monoclinic MgY2HfO6 (P21/c, monoclinic), (010)-oriented surface, 8.5 Å film | GGA-PBEsol | surface formation energy: 1.44 J m-2
monoclinic In5GaP6 (C2, monoclinic), (100)-oriented surface, 12.3 Å film | r²SCAN | surface formation energy: 0.73 J m-2
tetragonal IrNi2 (I4/mmm, tetragonal), (001)-oriented surface, 5.1 Å film | OFR2 | surface formation energy: 2.44 J m-2
MgHgTe2 (I-42d), (110) surface, 11.4 Å film | HSE | surface formation energy: 0.23 J m-2
orthorhombic GaO (Immm, orthorhombic), (010)-oriented surface, 7.9 Å film | GGA-PBEsol | surface formation energy: 0.55 J m-2
TiPtAu (I4mm), (110) surface, 7.1 Å film | PET-MAD-S 1.6 (machine-learned potential) | surface formation energy: 1.48 J m-2
tetragonal ZrTa2C3 (I4/mmm, tetragonal), (001)-oriented surface, 20.3 Å film | DFT-LDA (remark: doubtful: it includes the strain energy of another functional's geometry) | surface formation energy: 2.06 J m-2
tetragonal TaNb8 (I4/mmm, tetragonal), (100)-oriented surface, 14.7 Å film | SevenNet-l3i5 (machine-learned potential) | surface formation energy: 2.20 J m-2
monoclinic MgBeSe2 (Cm, monoclinic), (010)-oriented surface, 5.8 Å film | HISS (remark: doubtful: it includes the strain energy of another functional's geometry) | surface formation energy: 0.49 J m-2
cubic MgO2 (Pa-3, cubic), (110)-oriented surface, 3.4 Å film | mBEEF (remark: doubtful: it includes the strain energy of another functional's geometry) | surface formation energy: 1.40 J m-2
Sr2Ni2As2N (C2/m), (010) surface, 9.9 Å film | GGA-PBEsol | surface formation energy: 1.09 J m-2
tetragonal AlP (P42/mnm, tetragonal), (001)-oriented surface, 7.8 Å film | r²SCAN | surface formation energy: 0.95 J m-2
cubic NiCuAl2 (Fm-3m, cubic), (110)-oriented surface, 6.2 Å film | DFT-LDA (remark: doubtful: it includes the strain energy of another functional's geometry) | surface formation energy: 1.60 J m-2
Au2Cu3 (R-3m), (0001) surface, 14.3 Å film | r2SCAN+rVV10 | surface formation energy: 1.62 J m-2; vs lab value: Cu0.6Au0.4 (alloy): mean surface energy 0.93 J/m² (1123 K)
tetragonal W5As4 (I4/m, tetragonal), (110)-oriented surface, 13.6 Å film | rev-vdW-DF2 (remark: doubtful: it includes the strain energy of another functional's geometry) | surface formation energy: 1.20 J m-2
wolframite-type MgMoO4, (110)-oriented surface, 7.2 Å film | GGA-PBEsol | surface formation energy: 0.77 J m-2
hexagonal Hf6GeAs2 (P-62m, hexagonal), (10-10)-oriented surface, 18.7 Å film | GGA-PBEsol | surface formation energy: 1.81 J m-2
monoclinic Cd2Zn3SSe4 (C2, monoclinic), (100)-oriented surface, 9.1 Å film | r2SCAN+D4 (remark: doubtful: it includes the strain energy of another functional's geometry) | surface formation energy: 0.84 J m-2
monoclinic Mg8In3 (C2/m, monoclinic), (100)-oriented surface, 14.4 Å film | DFT-LDA (remark: doubtful: it includes the strain energy of another functional's geometry) | surface formation energy: 0.81 J m-2
hexagonal Sc3Ga4Ge2 (P-62m, hexagonal), (10-10)-oriented surface, 11.9 Å film | DFT-LDA (remark: doubtful: it includes the strain energy of another functional's geometry) | surface formation energy: 1.17 J m-2
orthorhombic Mn3Al2B2 (Cmmm, orthorhombic), (100)-oriented surface, 4.3 Å film | GGA-PBEsol | surface formation energy: 3.09 J m-2
orthorhombic Ag2PO4 (Fddd, orthorhombic), (001)-oriented surface, 8.9 Å film | HSE (remark: doubtful: it includes the strain energy of another functional's geometry) | surface formation energy: 0.66 J m-2
Zr2Co2Al (P4/mbm), (100) surface, 3.4 Å film | PET-OMat-S (machine-learned potential) | surface formation energy: 1.73 J m-2
CuMnBiSe3 (P21/m), (001) surface, 16.5 Å film | MACE-MPA-0 (machine-learned potential) (remark: not the ground state) | surface formation energy: 0.29 J m-2